Computed values

CeOPRe [P4/nmm, tetragonal]; HSE06; calculated E_gap: 0.0 eV